- C3Si2W, (010) surface slab, about 14 Å thick, orientation given in the ordered crystal's axes, with germanium in place of the outermost carbon: r2SCAN vacuum work function 4.59 eV
- RbRuF6, (11-20) film, about 8 Å thick, with Br for the outermost F: r2SCAN E_vac − E_VBM 7.23 eV
- Hf2MoN2Ti (No. 38), B at the N position (BN) (next to 4 Hf, 1 Mo and 1 Ti), substitution level 1/8: HSE06 density of states N(E) averaged over approximately EF ± 0.4 eV 0.346 states/eV per atom
- CaNi4Sn6 (No. 121), (100) face, 10.1 Å thin film: r2SCAN γ_surf 0.86 J/m2
- Ag2AlPd3 (No. 12), neutral missing Ag atom (VAg) (site 2 of 3), simulation box of 36 atoms: r2SCAN average outward relaxation of the first-neighbor shell around the defect -0.106 Å, largest displacement magnitude among host-lattice atoms 0.219 Å
- IrLaO4 (No. 14), Ru at the Ir position (RuIr), substitution level 1/4: PBEsol (remark: doubtful) energy of substitution -0.93 eV
- C2N5V2W5 (No. 156): PET-MAD-S 1.6 (machine-learned potential) ΔHf -0.52 eV per atom
- Br5CsSn2 (No. 69), neutral missing Br atom (VBr) (4-fold site), 32-site supercell, all Δμ = 0 relative to the elemental phases: PBEsol+D3 (remark: doubtful: it includes the strain energy of another functional's geometry) defect formation energy 3.71 eV